{"compound": "bare monoclinic HfO2(001)", "system": "C atom (bonded to 2 C and O) of intact adsorbed hexafluoroacetylacetone (enol), coverage 0.95 per nm²", "method": "HSE06 ΔSCF on r2SCAN+rVV10 geometries", "remark": "its lab check passed, but had no case like this; the surface is metastable, as it has a lower form; at best metastable, as a reacted form is lower; a bond of the surface opens", "core-level C 1s binding energy (from the vacuum level of the adsorbate-free surface, calibrated to one measured line) [eV]": 292.69}
{"compound": "a-In–Ga–Zn–O with cation ratio In:Ga:Zn = 1:3:6", "system": "O atom (of a hydroxyl; neighbours Zn at 2.05 Å (which has 4 O), Zn at 2.06 Å (4 O), Zn at 2.09 Å (4 O); H at 1.005 Å; 1.0 Å from the defect) at interstitial H (charge +1; as a hydroxyl; nearest metals Zn at 2.3 Å, Zn at 2.4 Å, Zn at 2.8 Å, Zn at 2.9 Å and In at 2.9 Å)", "method": "DFT (r2SCAN)", "remark": "not checked against measurements; a learned potential made the glass; without the cell's charged background, about 0.2 eV higher per unit of positive charge; with the core hole its sign may differ", "initial-state O 1s binding-energy shift (relative to its element's mean in the defect-free film) [eV]": 0.84, "initial-state O 1s binding-energy shift (relative to the same atom without the defect) [eV]": 1.12}
{"compound": "clean Pd(111) surface", "system": "O atom (bonded to H and C, and to Pd of the surface) of intact adsorbed iPrOH, surface coverage 0.95 nm⁻²", "method": "PBEsol ΔSCF on r2SCAN+rVV10 geometries", "remark": "not checked against measurements", "core-level O 1s binding-energy shift (relative to O bonded to H and C in gaseous iPrOH, after adding the adsorbate-free surface's work function) [eV]": -0.86}
{"compound": "CHCCCC adsorbed on the Al/Ru-terminated RuAl(110) surface", "method": "rev-vdW-DF2", "remark": "this method missed its lab check", "formation energy (against CH4(g) and H2(g)) [eV]": 7.15}
{"compound": "aqueous cleavage of the Si-P bond of SiH2(OH)-PH2 (a cluster model of phosphorus-doped silicon) by water (helped by NH3)", "system": "3 additional explicit water molecules, 1 M etchant, associative mechanism", "method": "LC-ωPBE-D3(BJ)/SMD//B3LYP-D4", "remark": "this method missed its lab check; the change with temperature is unreliable", "log10 of the Eyring rate per bond in s⁻¹ (80 °C, 1 mol/L of etchant)": 4.0}
{"compound": "bare TiO2 anatase (101) surface", "system": "Ga atom (bonded to 3 C, and to O of the surface) of intact adsorbed GaEt3, surface coverage 0.86 nm⁻²", "method": "PBEsol ΔSCF on r2SCAN+rVV10 geometries", "remark": "not checked against measurements", "core-level Ga 2p3/2 binding-energy shift (relative to Ga bonded to 3 C in gaseous GaEt3) [eV]": -1.53}
{"compound": "a-InGaZnO4", "system": "O atom (neighbours Ga at 1.84 Å (which has 4 O), Zn at 1.91 Å (4 O), Zn at 1.91 Å (4 O); 3.47 Å from the defect) at an O vacancy with one H 4.1 Å away (charge -1; as H on metal; the missing O was bonded to 2 Ga and 1 Zn; the metals nearest to the vacant site are In at 2.0 Å, In at 2.1 Å, In at 2.4 Å, Ga at 2.8 Å and Ga at 3.5 Å)", "method": "r2SCAN ΔSCF", "remark": "not checked against measurements; a learned potential made the glass; it may ionize in a larger cell; metals trap two of the electrons, and in HSE06 such forms are almost never as stable as charge +1; without the cell's charged background, about 0.2 eV higher per unit of positive charge", "core-level O 1s binding-energy shift (relative to its element's mean in the defect-free film) [eV]": -0.46}
{"compound": "aqueous [WO2F3(H2O)]⁻/[WOF3(OH)2]²⁻ couple", "method": "ωB97M-V/C-PCM//B3LYP-D4 with no outer waters and a literature proton hydration energy", "remark": "the same calculation in ωB97M-V/SMD missed its lab check", "standard reduction potential vs SHE [V]": -0.96}
{"compound": "the reaction Rh(MeCp)(chd)* → Rh(chd)* + (MeCp)* on Rh(211) precovered with 7.9 NH per nm²", "system": "1.78 nm² cell, chd: 1,3-cyclohexadiene", "method": "harmonic transition-state theory on rev-vdW-DF2", "remark": "this method missed its lab check on clean surfaces' barriers; getting through the layer probably has a higher barrier; may be too fast, as any rise to the separated fragments isn't counted", "log10 of the forward rate constant in s⁻¹ (200 °C)": 3.7, "log10 of the forward rate constant in s⁻¹ (300 °C)": 5.0, "log10 of the forward rate constant in s⁻¹ (400 °C)": 5.9, "log10 of the reaction probability per collision from the gas (300 °C, if the layer doesn't block it)": -4.3}
{"compound": "ferroelectric o-phase (Pca21) Hf0.5Zr0.5O2 (001) layer between two grounded W (110) contacts", "system": "film 8 cation planes thick, ordered alloying, bcc W at the film's in-plane lattice constant, sharp monodomain, cubic fluorite reference for P, Ta monolayer substituting the top electrode's film-side first plane, polarization pointing from the bottom interface toward the top", "method": "r2SCAN+rVV10", "remark": "not checked against measurements", "out-of-plane polarization in the film's middle as a share of the bulk's [%]": 98}
{"compound": "bare Ge(100), with buckled dimers (p(2×2))", "system": "O atom (in CH3O; bonded to C, and to Ge of the surface) of the adsorbed product of the step MeOH → OMe* + H* (MeOH dissociates at a bond to H), coverage 0.78 per nm²", "method": "r2SCAN ΔSCF on r2SCAN+rVV10 geometries", "remark": "the product may have lower forms", "core-level O 1s binding energy (from the vacuum level of the adsorbate-free surface, calibrated to one measured line) [eV]": 535.80}
{"compound": "isolated Ca atom on defective free-standing ML InSe (one V_Se, upper face)", "system": "relaxed adsorption configuration, approached from below", "method": "r2SCAN+rVV10", "remark": "this method missed its lab check", "height above the sheet's mid-plane [Å]": -4.17}